Computed values

cleavage by HF2⁻ with NH4⁺ of the Si–O bond of Si(NH2)2(OH)–OSiH3, a silicon oxynitride cluster, in aqueous medium, 3 extra explicit H2O, [preassociated etchant] = 1 M, associative mechanism; LC-ωPBE-D3(BJ)/SMD//B3LYP-D4 (remark: this method missed its lab check); ΔG of the reactant complex vs. separated reactants (25 °C) 7.2 kJ mol⁻¹; first transition-state free energy referenced to the reactants at infinite separation (silicon–fluorine bond formation, 25 °C) 34.7 kJ mol⁻¹; G(first intermediate, adduct) − G(separated reactants) at 25 °C -28.4 kJ mol⁻¹; free energy of the hydrogen-transfer transition state TS2 with respect to the isolated reactants at 25 °C 5.5 kJ mol⁻¹; second-intermediate free energy referenced to the free reactants (adduct, 25 °C) -30.9 kJ mol⁻¹; Gibbs free energy of TS3 (Si-F bond formation) relative to the separated reactants at 25 °C -10.3 kJ mol⁻¹
the reaction Ir(EtCp)* + O* → Ir* + cyclo[C(CH2CH3)(O)CHCHCHCH]* on Ir(211); harmonic transition-state theory on rev-vdW-DF2 (remark: this method missed its lab check on barriers; an adsorbate's ring lies on the surface, and has nearly left its metal; the saddle is only one stage's, and another may be higher; DFT didn't follow the whole path); common logarithm of the rate constant of the forward reaction in s⁻¹ per site, at 200 °C and unit coverages -17.3; common logarithm of the rate constant of the forward reaction in s⁻¹ per site, at 300 °C and unit coverages -12.2; common logarithm of the rate constant of the forward reaction in s⁻¹ per site, at 400 °C and unit coverages -8.6
Pt(111) with adsorbed ZnF; r2SCAN+rVV10//rev-vdW-DF2 (remark: the same calculation in rev-vdW-DF2 missed its lab check); formation energy relative to Zn(s), HF(g) and H2(g) -1.38 eV
amorphous In-Ga-Zn-O (In:Ga:Zn = 3:2:1), O atom (bonded to 2 Ga and 1 Zn; 3.28 Å from the defect) at an O vacancy holding one H (charge -1; as H on metal; the missing O was bonded to 1 In, 2 Ga and 1 Zn; nearest metals Ga at 1.8 Å, In at 1.9 Å, Ga at 2.3 Å, Zn at 2.3 Å and Ga at 3.5 Å); LAK on r2SCAN geometries (remark: such values missed their lab check; a learned potential made the glass; metals trap two of the electrons, and in HSE06 such forms are almost never as stable as charge +1); C_Q (e²qQ/h) of ¹⁷O 3.25 MHz
Si0.5Ge0.5(100)-(2×1):Cl surface with one Cl bonded to each dimer atom, one impact of a neutral 15 eV Ar atom, θ = 0°, impact point 0.1 Å from the topmost atom, Cl, trajectory 0.10 Å from Cl sitting 2.0 Å above the top and 0.75 Å from top-level Ge, T = 0 K, at the instant of maximum force on the projectile; r2SCAN+rVV10 on r2SCAN geometries (remark: not checked against measurements; one trajectory, not a mean); potential energy change ΔE_pot from the resting slab and far-off projectile 8.39 eV
HfO2:(Y,P) in the polar Pca2₁ phase, on 3.12% and 3.12% of cation sites respectively, stress-free, one Hf30YPO64 SQS, monodomain, 1 = long axis, 3 = polarization direction with fluorite as the nonpolar reference; DFT-PBEsol (remark: not checked against measurements); piezoelectric stress coefficient e33 -1.15 C m⁻²; piezoelectric stress coefficient e31 -1.65 C m⁻²; piezoelectric stress coefficient e32 -1.41 C m⁻²; piezoelectric stress coefficient e15 -0.19 C m⁻²; piezoelectric stress coefficient e24 0.68 C m⁻²
metathesis reaction TiHBr3 + BH3 → TiH2Br2 + BH2Br in the gas phase; collision-limit rate theory on ωB97M-V//ωB97X-D3(BJ) (remark: not checked against measurements; no saddle was found, and the real rate may be far lower; the pair may be trapped as a complex); upper limit to log10 of the reaction efficiency k/k_coll at 100 °C (high-pressure limit) -13.1; upper limit to log10 of the reaction efficiency k/k_coll at 200 °C (high-pressure limit) -10.0; upper limit to log10 of the reaction efficiency k/k_coll at 300 °C (high-pressure limit) -8.1; upper limit to log10 of the reaction efficiency k/k_coll at 400 °C (high-pressure limit) -6.7
clean TiN(100) surface after addition of 11.2 Cl/nm², recoil ejection of TiCl from the surface, outward-normal kick to the whole TiCl group, 1 Ti-N and 4 Ti-Cl bonds to the surface, Ti 2.28 Å below the highest atom, 0.71 nm² cell, 0 K; r2SCAN molecular dynamics (remark: not checked against measurements; the threshold for a recoil of one of its atoms alone could be quite different); minimum recoil energy for ejection 8.90 eV; threshold recoil energy / frozen-atom removal energy 1.07
Ti(0001) with a terrace Br density of 0.8 per nm², etch step *TiBr + *Br → TiBr2(g) (the Ti is an adatom, and takes Br from the terrace), 1.19 nm² surface cell; r2SCAN+rVV10 (remark: other bonds change too; r2SCAN+rVV10's magnetism here may be an artefact; the open-shell product is less sure); ZPE correction to the reaction energy with products fully separated -0.04 eV
the reaction CH3NH2* → CH3* + NH2* on Al/Cu-terminated η2-CuAl(001) (axes b < c < a); RPBE//rev-vdW-DF2; forward barrier Ea,fwd, referenced to the adsorbed reactant 1.92 eV; transition-state level on the energy profile, with the gas-phase reactant as zero 1.13 eV
tetragonal molybdenum disilicide [I4/mmm], randomly distributed Mo_Si substitutional defects, 5.8 per 100 lattice sites, i.e. 9% of the Si sublattice, ferromagnetic initialization, static lattice, directionally averaged, two-current model; LDA + Kubo-Greenwood on PBEsol geometries (remark: the true value may be far higher, owing to localization; the host has few or slow carriers, so it may be off severalfold; run without spin, though such a defect may be magnetic; relaxed without spin); ρ0 388 μΩ cm; ratio of residual resistivity ρ0 to defect content 67 μΩ cm per % of sites
Si(100)-(2×1), with one Br on each dimer atom, etch step (*Si)2SiBr2 + H2O(g) → (*Si)SiBr2(OH) + *SiH (H2O breaking the Si-Si back bond; once the site has reacted with 1 Br2), 1.18 nm² cell; rev-vdW-DF2//r2SCAN+rVV10 (remark: not checked against measurements; includes the strain of a crowded layer; one ligand starts as a bridge to another atom; other bonds change too); product energy minus the sum of the isolated reactant energies -1.25 eV
AlCl3* → AlCl2* + Cl* on the Al-terminated Al3Ti(110) surface with 8.6 CH3/nm² preadsorbed, surface cell area 1.4 nm²; r2SCAN+rVV10//rev-vdW-DF2 (remark: the same calculation in rev-vdW-DF2 missed its lab check on clean surfaces' barriers; the layer has a lower arrangement that the search missed; the barrier may be far too high, as the path may not begin at the reactant's lowest pose; the surface itself rearranges; counts from the reactant's rearranged layer; the top may be too high, as its layer is in a higher form than the reactant's; the layer is metastable; only an estimate, as no saddle converged); transition-state level on the energy profile, with the gas-phase reactant as zero 1.10 eV
aqueous conversion of [Ce(C6H15NO3)(H2O)5]³⁺ (capped square antiprismatic, doublet, ligand bound by 3 alcohol OH and 1 amine N, protonated at coordinated alcohol O ×3) to [Ce(C6H15NO3)(H2O)6]³⁺ (bicapped square antiprismatic, doublet, ligand bound by 3 alcohol OH and 1 amine N, protonated at coordinated alcohol O ×3), balanced by liquid water; ligand, in any protonation state: triethanolamine; PBE0-D3(BJ)/SMD//B3LYP-D4 with no outer waters (remark: not checked against measurements); standard-state Gibbs free energy change (25 °C) 20.2 kJ mol⁻¹
Si(001) with an overlayer of Si3N4, Si vacancy (charge -1; spin moment 1 μB; 9.3 Å into the Si from the interface; nearest its centre are Si at 0.9 Å, Si at 2.1 Å and Si at 2.2 Å) in a stack; PBEsol on HSE06 geometries (remark: atoms' shifts narrowly missed their lab check; one small model of the interface); mean initial-state Si 2p core-level shift (CLS) in binding energy due to the defect for 2 atoms at 3.6 Å from its centre -0.10 eV; initial-state Si 2p BE with the defect minus that without it, for one atom 3.7 Å from the defect center -0.14 eV; initial-state Si 2p BE with the defect minus that without it, for one atom 3.8 Å from the defect center -0.25 eV; initial-state Si 2p CLS due to the defect, average of 4 atoms at r = 3.9 Å from the defect center, the 3rd highest of 3 sets at that distance -0.35 eV; defect-induced Si 2p XPS binding energy shift in the initial-state approximation for an atom located 3.9 Å from the center of the defect, ranked 2nd of the 3 types there in descending order of value -0.26 eV; initial-state Si 2p core-level shift (CLS) in binding energy due to the defect for a single atom at 3.9 Å from its centre (highest in value of 3 inequivalent sites there) -0.17 eV
β-silicon nitride, H(i)–v(N) center, on N bonded to 3 Si at 1.73 Å on average, magnetization 0 μB per cell at charge +2 and 1 μB per cell at charge +1; DD-r2SCAN (remark: one charge is never the lowest (negative U); such values missed their lab check); vertical emission energy for radiative electron capture at charge state +2 2.93 eV; vertical photoionisation energy for electron release from charge state +1 5.75 eV; vertical transition energy for radiative hole capture, initial charge state +1 1.20 eV; Franck-Condon photoionization energy for hole release from charge +2 4.02 eV